First-principles data

NaBeF3 (space group C2/c) / r2SCAN meta-GGA / average Na Bader charge 0.91 e / average Be Bader charge 1.78 e / average F Bader charge -0.90 e